First-principles data

With GGA-PBEsol, we obtain for L12 ZrRh3 (Pm-3m) an E_f of -0.71 eV per atom.